We ran r2SCAN on K4Ga4Ge12Si7 (space group P-43n) and found that its net magnetization is 0.00 μB/atom. When MgSiN2 (space group Pna21) is calculated with r2SCAN, of the electrons alone, at long wavelengths, the refractive index anisotropy (Δn) is 0.032 and the RI is 2.014. We ran r2SCAN on MoRuB4 (111) (space group Pmmn) and found that its surface energy σ is 3.03 J m-2. We ran r2SCAN, from the optical spectrum on tetragonal Ta5Si3 (wavelength: 633, thickness: 10) and found that its Drude plasma frequency is 4.01 eV. When Ba2Ge2Te5 (space group Pna21) is calculated with r2SCAN+rVV10, the net magnetization is 0.00 μB/atom. We ran HSE06 on Mg2SnGeP4 (space group I-4) and found that its computed bandgap is 2.27 eV. We ran r2SCAN+rVV10 on AgBiHg2Ti4O12 (space group Immm) and found that its crystal density is 8.07 g/cc, its signed distance to the hull of all other phases (positive above) is 49 meV per atom and its crystal binding energy relative to isolated atoms is 5.32 eV/atom. When the (10-14) surface of MoB2Te4 (space group P-6m2) is calculated with r2SCAN+rVV10 (remark: may be polar), the surface energy σ is 0.74 J m-2. When zinc-blende GaP (space group F-43m) (wavelength: 689) is calculated with HSE06, the HSE06 refractive index at 689 nm is 3.02 and the birefringence at 689 nm from the HSE06 band structure is 0.000. We ran r2SCAN+U on AlTiTaO6 (space group P42nm) and found that its volume per atom is 10.3 Å^3/atom. When Si2(CN2)N2 (100) (space group Aea2) is calculated with r2SCAN+rVV10, the surface energy σ is 1.50 J m-2. We ran r2SCAN+U on 9R-BaMnO3 and found that its average linear thermal expansivity at T = 300 K from a full QHA calculation with r2SCAN+U is 11.6 ×10⁻⁶ K⁻¹ and its proportion of the positive part of the thermal expansion coefficient α at 300 K cancelled by phonons with Grüneisen parameter γ < 0, from r2SCAN with a Hubbard U correction is 0.00 %.